formula  symmetry  case  functional  result
In$_{2}$Se$_{5}$  C2/m  neutral V$_{\mathrm{Se}}$  r2SCAN+rVV10  change of the net moment by a vacancy 0.00 μB
Ba$_{6}$SnSbN$_{2}$(21$\bar{3}$0)  P$\bar{6}$m2  -  DFT (r2SCAN)  surface energy 0.5 J/m2
2H-AuAlO$_{2}$(21$\bar{3}$0)  P6$_{3}$/mmc  -  DFT (r2SCAN)  surface energy 1.3 J/m2
Ca$_{3}$CoC$_{4}$(111)  C2/m  non-spin-polarized  DFT (r2SCAN)  work function 2.7 eV
Sm2CoC  Immm  (015) surface  DFT (r2SCAN)  work function 3.0 eV
Sc$_{2}$OsGa  P4/mmm  -  DFT (r2SCAN)  surface energy of the lowest termination of the easiest face 0.91 J/m²; work function of the lowest termination of the easiest face 3.01 eV
Pd5Au2Ga  I4/mmm  (112) surface  DFT (r2SCAN)  surface energy 1.4 J/m2
ScAsO$_{3}$  Pnma  neutral V$_{\mathrm{O}}$, in the oxygen-rich limit  DFT (r2SCAN)  formation energy 4.3 eV
Cd$_{2}$Sn$_{2}$Sb$_{3}$As(110)  C2  -  RPBE  surface energy 0.3 J/m2
Tl2CdTe2  P21/c  neutral Te vacancy  r2SCAN+rVV10  change of the net moment by a vacancy 0.00 μB
Mn3Pt7  C2/m  -  DFT (r2SCAN)  energy of the cheapest swap of two unlike atoms 0.33 eV
Ca$_{3}$Al$_{3}$GeTaO$_{12}$  Ia$\bar{3}$  -  hybrid DFT (HSE06)  formation energy -3.0 eV/atom
Lu$_{2}$Fe$_{2}$P$_{2}$N  C2/m  -  DFT (r2SCAN)  volume 15 Å³/atom
Ba$_{3}$ZnNb$_{2}$O$_{9}$  P$\bar{3}$m1  -  r2SCAN, quasi-harmonic to first order  mean linear thermal expansion at 300 K by r2SCAN 10.7 10⁻⁶/K; mean linear thermal expansion from 300 to 1000 K by r2SCAN 11.7 10⁻⁶/K; mean Grüneisen parameter at 300 K by r2SCAN 1.88; thermal pressure coefficient at 300 K by r2SCAN 4.63 MPa/K
ThFe$_{4}$Co(11$\bar{2}$2)  P$\bar{6}$m2  -  DFT (r2SCAN)  surface energy 2.1 J/m2
Lu7Ni2Te2  Imm2  -  DFT-PBEsol  bulk modulus 71 GPa